Computed values

DFT-r2SCAN run on V2FeB2 [P4/mbm, tetragonal], (2 1 1) slab finished: surface energy γ = 3.5 J m-2